First-principles data

Crystal, Space group, Case, Theory, Remark, E_surf [J/m^2]
hexagonal BeZr₃B₅, P6̄m2, (0001) surface, r2SCAN meta-GGA, -, 3.32
monoclinic Co₄W₂Ti₂CaNaGeAs₅, Pm, (001) surface, r2SCAN meta-GGA, -, 0.80
tetragonal BeCdTe₂, I4̄2d, (103) surface, r2SCAN+rVV10, -, 0.59
cubic WYBaCsO₆, F4̄3m, (110) surface, r2SCAN meta-GGA, -, 1.02
tetragonal BeSi₃As₂, I4̄m2, (001) surface, r2SCAN meta-GGA, -, 1.00
tetragonal Be₂GeSiN₄, I4̄2m, (102) surface, r2SCAN meta-GGA, -, 2.51
NiAs-type MgPo, P63/mmc, (10-13) surface, r2SCAN+rVV10, -, 0.52
rhombohedral Nb₃Bi₂Te₅, R3m, (213̄1) surface, r2SCAN+rVV10, may be polar, 1.02
cubic Nb₂TiHf, F4̄3m, (310) surface, r2SCAN meta-GGA, -, 2.03
tetragonal InCu₂BS₄, I4̄, (112) surface, r2SCAN meta-GGA, may be polar, 0.59
rhombohedral Ba₆N₂Se₃, R3̄c, (011̄2) surface, r2SCAN meta-GGA, may be polar, 0.56
KNa3Ta4Si8O28, P1, (001) surface, r2SCAN meta-GGA, -, 1.25
monoclinic SbTe₅, P2/m, (011) surface, r2SCAN+rVV10, perhaps lowered by a distortion, 0.33
Pt5HgZn4, P4/m, (100) surface, r2SCAN meta-GGA, -, 1.45
monoclinic Al₂Ga₂Sb₃As, C2, (111̄) surface, r2SCAN meta-GGA, -, 0.62
rock-salt ThGe, -, (100) surface, r2SCAN meta-GGA, -, 0.94
orthorhombic AlAgTeSe, I2₁2₁2₁, (011) surface, r2SCAN+rVV10, -, 0.44
RbBaBi, P-62m, (10-10) surface, r2SCAN meta-GGA, -, 0.38
orthorhombic Cs₂Te₃, Cmc2₁, (001) surface, r2SCAN meta-GGA, -, 0.14
hexagonal zirconium monoxide, -, (112̄2) surface, r2SCAN meta-GGA, -, 1.77
GaTi3Ge3TaO16, Cmmm, (010) surface, r2SCAN meta-GGA, -, 1.15
rhombohedral GaGePN₄, R3, (213̄1) surface, r2SCAN meta-GGA, may be polar, 2.29
CsGe2Br5, P1, (100) surface, r2SCAN+rVV10, -, 0.18
Ba4Zn3Ga5, P-6m2, (0001) surface, r2SCAN meta-GGA, -, 0.77